Simulation summary

Q: What does DFT-PBEsol give for ordered ZnS<sub>0.4</sub>Se<sub>0.4</sub>Te<sub>0.2</sub> (space group R3m, rhombohedral)?
A: The volume is 22 Å³/atom.

Task: estimate the DFT-PBEsol result for IrCo<sub>2</sub>Al (space group Immm, orthorhombic).
Answer: density of states within about 0.2 eV of the Fermi level 1.027 states/eV per atom, mean Fermi velocity 2.339 10⁵ m/s, spin polarisation near the Fermi level -53.68 % and largest spin moment on one atom 1.572 μB

Q: What does HSEsol give for the Ga<sub>3</sub>SbAs<sub>2</sub> (11-20) surface (space group P3m1, trigonal) (4.2 Å film)?
A: The calculated smallest direct gap is 2.129 eV.

Q: What does DFT-PBE give for the Fe<sub>2</sub>Ni (10-10) surface (space group P-3m1, trigonal) (10.5 Å film)?
A: The density of states within about 0.2 eV of the Fermi level is 1.066 states/eV per atom, the spin polarisation near the Fermi level is -62.08 % and the largest spin moment on one atom is 2.819 μB.

Q: What does MACE-MPA-0 (machine-learned potential) give for TaTi<sub>2</sub>C<sub>3</sub> (space group Immm, orthorhombic)?
A: The volume is 11 Å³/atom.

Task: estimate the DFT (r2SCAN) result for a neutral I vacancy (V<sub>I</sub>) in Mg<sub>2</sub>AlN<sub>2</sub>I (space group I-4m2, tetragonal) (30-atom cell).
Answer: mean outward shift of the defect site's first shell of neighbours -0.237 Å and largest shift of a host atom 0.238 Å

Task: estimate the HSEsol result for the In<sub>3</sub>PSb<sub>2</sub> (010) surface (space group Imm2, orthorhombic) (13.4 Å film).
Answer: electron affinity 4.0 eV

Task: estimate the optB88-vdW result for NbPb<sub>2</sub> (space group P6<sub>2</sub>22, hexagonal).
Answer: density of states within about 0.4 eV of the Fermi level 0.568 states/eV per atom

Q: What does PET-MAD-S 1.6 (machine-learned potential) give for Cs<sub>2</sub>HgTeS (space group Pmc2<sub>1</sub>, orthorhombic)?
A: The bulk modulus is 13 GPa.

Q: What does PBE+D3(BJ) give for a Fe-for-Mo substitution (Fe<sub>Mo</sub>) in 2H-MoS<sub>2</sub> (1 in 8)?
A: The lattice constant a is 3.146 Å, the lattice constant c is 12.01 Å, the mean distance from the doped site to its 6 nearest neighbours is 2.323 Å and the change in volume per atom is -0.592 %.

Task: estimate the HSE03 result for rock-salt HfN (space group Fm-3m, cubic).
Answer: calculated band gap 0.0 eV
In the lab, it shows a band gap of 0 eV (a metal, no gap).

Q: What does PET-OMAD-S (machine-learned potential) give for the (11-20) surface of Al2CS (space group R3m) (6.9 Å film)?
A: The surface energy is 1.3 J/m2.

Task: estimate the PET-OMat-S (machine-learned potential) result for the (11-20) surface of In3Ga2P3As2 (space group R3m) (4.1 Å film).
Answer: surface energy 0.4 J/m2

Task: estimate the hybrid DFT (HSE06) result for the zinc-blende AlP (110) surface (7.7 Å film).
Answer: calculated band gap 2.1 eV
Experimentally, bulk AlP (F-43m) has a band gap of 2.45 eV (300 K).

Task: estimate the MACE-MPA-0 (machine-learned potential) result for Cd<sub>2</sub>Mg<sub>3</sub>ZnO<sub>6</sub> (space group Cm, monoclinic).
Answer: volume 14 Å³/atom

Task: estimate the r2SCAN+rVV10 result for the NiSi (010) surface (space group Pmmn, orthorhombic) (4.9 Å film) (remark: doubtful: it includes the strain energy of another functional's geometry).
Answer: surface energy 2.1 J/m2

Q: What does rSCAN give for an ultrathin sheet of Bi<sub>2</sub>Sb<sub>4</sub>Te<sub>5</sub>Se<sub>4</sub> (remark: doubtful: it includes the strain energy of another functional's geometry)?
A: The formation energy is -0.2 eV/atom.

Q: What does DFT-PBEsol give for a neutral O vacancy (V<sub>O</sub>) (next to 2 Cu) in Ba<sub>2</sub>CuO<sub>3</sub> (space group Immm, orthorhombic) (30-atom cell)?
A: The mean outward shift of the defect site's first shell of neighbours is 0.003 Å and the largest shift of a host atom is 0.147 Å.

Task: estimate the DFT (r2SCAN) result for Ag2InGaTe4 (space group I-4).
Answer: bulk modulus 44 GPa

Q: What does PET-MAD-S 1.6 (machine-learned potential) give for Sn<sub>2</sub>SiGe<sub>3</sub> (space group Cm, monoclinic)?
A: The longitudinal speed of sound in a polycrystal is 4.364 km/s, the transverse speed of sound in a polycrystal is 2.453 km/s and the elastic Debye temperature is 273.2 K.

Task: estimate the DFT (r2SCAN) result for a neutral O vacancy (V<sub>O</sub>) (next to 1 Nb and 1 Ta) in ordered KTa<sub>0.5</sub>Nb<sub>0.5</sub>O<sub>3</sub> (space group P4/mmm, tetragonal) (30-atom cell, from the pure elements).
Answer: formation energy 6.2 eV

Task: estimate the MACE-MPA-0 (machine-learned potential) result for the (001) surface of BaCuO2 (space group Cmcm) (6.0 Å film).
Answer: surface energy 0.6 J/m2

Task: estimate the DFT-PBEsol result for Pt<sub>3</sub>NiSi<sub>4</sub> (space group Pm, monoclinic).
Answer: volume 14 Å³/atom

Task: estimate the DFT-PBEsol result for the In<sub>2</sub>GaSb<sub>2</sub>As (010) surface (space group Imm2, orthorhombic) (13.3 Å film).
Answer: work function 4.5 eV